First-principles data

## CuInP2S6-type CuAlP2Se6 monolayer, in a form with the mobile ion in the middle plane, moved towards the other metal, on the polar form's lattice
DFT-PBEsol results
remark: not checked against measurements
energy relative to the polar form: 5.21 meV per 10-atom cell

## CuInP2S6-type CuYP2Se6 monolayer, lowest form kept from a search in a 1×2 cell, on the polar form's lattice, space group P21
r2SCAN+rVV10 results
remark: not checked against measurements; only roughly relaxed, and may have returned to the polar or another known form
energy relative to the polar form: -50 meV per 10-atom cell
magnitude of the electrostatic potential step across it: 0.00 V
thickness between its outer atomic planes: 4.32 Å